First-principles data

crystal, space group, system, functional, index of refraction n at a wavelength of 589 nm accounting for electron-hole attraction, observed
rhombohedral PbBrI, R3̄m, +1% isotropic strain within the (0001) plane, HSE06+BSE, 2.636, -
rhombohedral GaLaO₃, -, -2% uniaxial strain parallel to [0001], HSE06+BSE, 2.179, -
trigonal Al₃InSc₂N₆, P3̄m1, -, HSE06+BSE, 2.739, -
monoclinic HfO2, P21/c, +4.5% shear strain between [100] and [010], HSE06+BSE, 2.219, "HfO2 (monoclinic, P21/c): refractive index = 1.88 (film, at 630 nm, sputtered 120 min, 410 nm thick, spectrophotometry)"
orthorhombic ordered Mg₀.₇₅Zn₀.₂₅O, Pmm2, -, HSE06+BSE, 1.827, -
BeTe, F-43m, -, HSE06+BSE, 2.998, refractive index = 2.65 (at 589 nm)
trigonal PbLaSbO₆, P312, +2% isotropic strain within the (112̄0) plane, HSE06+BSE, 2.105, -
monoclinic AgBO₂, C2/c, -, G0W0+BSE, 1.961, -
Be6S5O, P31m, +1.6% biaxial strain in the (0001) plane, HSE06+BSE, 2.418, -
orthorhombic MgLi₂Br₄, Cmmm, "[100], [001] shear strain component = +0.75%", HSE06+BSE, 2.027, -
CsY2TlSe4, P-6m2, +0.5% uniaxial strain along [0001], HSE06+BSE, 2.815, -
tetragonal ZrGeO₄, I4₁md, -, G0W0+BSE, 2.082, -
orthorhombic SiSSe, Ima2, under 8 GPa, G0W0+BSE, 2.577, -
CdHfO3, Cmcm, -, HSE06+BSE, 2.207, -
ScZn2SbO6, R3, -, HSE06+BSE, 2.059, -
tetragonal Ga₂BeSiN₄, I4̄2m, -, HSE06+BSE, 2.289, -